First-principles data

[r2SCAN] amorphous In-Zn oxide (In:Zn = 2:1), O atom (bonded to 4 In at 2.08 to 2.32 Å), defect-free, quenched sample 4 (remark: such values missed their lab check; a learned potential made the glass): quadrupole coupling C_Q of ¹⁷O = 3.49 MHz, field-gradient asymmetry η = 0.47
[HSE06] free-standing single layer of 1T-ZrS2 with one adsorbed indium atom (remark: a carrier spreads over the cell; such sites, shapes and spins missed their lab check): net spin moment (charge 0) = 1 μB, distance from the In atom to its nearest neighbour, S (charge 0) = 2.92 Å, height of the In atom above the sheet's outer atomic plane (charge 0) = 2.06 Å, Bader charge of the In atom (charge 0) = 0.77 e
[HSE06 on r2SCAN geometries] amorphous InGaZnO_x (In/Ga/Zn molar ratio 4/1/1), nearest metal to an H on metal at an O vacancy holding one H (charge -1; with two electrons trapped on metals) (remark: such values missed their lab check; a learned potential made the glass; most sites may ionize in a larger cell; some sites aren't minima in HSE06; most sites are probably less stable than at charge +1): size of the quadrupole coupling C_Q of ⁷¹Ga (mean over 4 sites where that is Ga) = 17.1 MHz, size of the quadrupole coupling C_Q of ⁷¹Ga (lowest of 4 sites where that is Ga) = 9.1 MHz, size of the quadrupole coupling C_Q of ⁷¹Ga (highest of 4 sites where that is Ga) = 30.5 MHz, scatter (1σ) of the size of the quadrupole coupling C_Q of ⁷¹Ga (over 4 sites where that is Ga) = 10.1 MHz
[transition-state theory on HSE06-D3(BJ) on r2SCAN+rVV10 geometries] one Ne atom on free-standing monolayer 1H-WS2 with a vacancy of one W and three of its S neighbours (cut from the upper face) (remark: not checked against measurements; the defect has reconstructed, with an atom moved to another site; rough, by a factor of ten or more; no tunnelling): log10 of the rate of crossing the barrier through the sheet in s⁻¹ (per opening, from the gas at 1 bar, 25 °C) = -40.4, log10 of the rate of crossing the barrier through the sheet in s⁻¹ (per opening, from the gas at 1 bar, 400 °C) = -14.4
[HSE06] amorphous Al2O3 layer on beta-Ga2O3(-201), Al atom (bonded to 6 O at 1.91 to 2.14 Å; 3.5 Å from the defect's centre; 4.6 Å into the amorphous Al2O3 from the other interface) at interstitial H (charge +1; 4.5 Å into the amorphous Al2O3 from the interface) in a stack (remark: one small model of the interface; the glass has partly ordered; includes a wider rearrangement of the stack): intrinsic-atomic-orbital (IAO) charge of Al (ground state) = 1.28 e
[harmonic transition-state theory on RPBE//rev-vdW-DF2] the reaction ZrHCl3* → ZrCl3* + H* on Al-terminated D023-ZrAl3(110): log10 of the forward rate constant in s⁻¹ (200 °C) = 7.5, log10 of the forward rate constant in s⁻¹ (300 °C) = 8.6, log10 of the forward rate constant in s⁻¹ (400 °C) = 9.4, log10 of the backward rate constant in s⁻¹ (300 °C, per site at unit coverages) = 12.1
[optB88-vdW//rev-vdW-DF2] reaction SiCl3OCH(CH2N(CH3)2)(CH3)* ⟶ dmap* + SiCl3* on a NiSi(010) slab terminated by Ni and Si (cell axes ordered b < a < c), dmap: 1-dimethylamino-2-propoxide (remark: the same calculation in rev-vdW-DF2 missed its lab check; the surface itself rearranges; it probably has a faster way to split; only an estimate, as no saddle converged): activation barrier from the adsorbed reactant = 0.95 eV, energy of the transition state relative to the gas-phase reactant = -0.51 eV
[B2GP-PLYP-D3(BJ)//ωB97X-D3(BJ)] gas-phase dissociative electron attachment e⁻ + Ru(CO)(tBu-dad) → Ru(CO) + tBu-dad⁻, tBu-dad: 1,4-di-tert-butyl-1,4-diazabutadiene (remark: not checked against measurements; a ground state's spin is unsure): thermochemical threshold energy at 0 K = 3.10 eV